At the r2SCAN+rVV10 level, monoclinic radium silver bromide (Ra2AgBr6) in P2_1/c shows a mean Bader basin volume (Ag) of 18.1 Å³, a mean Bader basin volume (Ra) of 30.7 Å³ and a mean Bader basin volume (Br) of 37.6 Å³.